Calculated properties

GGA-PBEsol gives a nickel interstitial defect in diamond-cubic Ge (neutral charge state) a distance between Ni and its 6 nearest Ge neighbours of 2.42 Å.